First-principles data

compound & symmetry & theory & result \\
\hline
Ca3MnO4 & Pmmm & HSE06 & theoretical least direct gap 4.43 eV \\
C$_{10}$H$_{21}$NO$_{7}$ & P2$_{1}$ & r²SCAN+rVV10 shifted to the HSE06 gap & refractive index at 589 nm (at 38° from a) 1.54; refractive index at 589 nm (at 38° from c) 1.59; refractive index at 589 nm (along b) 1.60 \\